DFT results

trigonal GaAlP₂ (P3m1, no. 156), lattice fixed to that of GaAlAs₂
functional: SevenNet-l3i5+D3(BJ) (machine-learned potential)
bulk elastic modulus: 45 GPa

trigonal Hg₂SnF₆ (P-31m, no. 162)
functional: r2SCAN meta-GGA
bulk elastic modulus: 52 GPa

Sc3Al2N5 (Immm)
functional: PET-OMat-S (machine-learned potential)
bulk elastic modulus: 210 GPa

tetragonal Cs₂AuO₄ (I4/mmm, no. 139)
functional: SevenNet-l3i5 (machine-learned potential)
bulk elastic modulus: 38 GPa